DFT results

According to r2SCAN, NaHSe (space group P21/m) has an average volume per atom of 19.3 Å³ per atom.
At the PET-OMat-S (machine-learned potential) level, GeSi7C2 (space group Imm2) shows a formation energy from the elements of 0.18 eV atom⁻¹.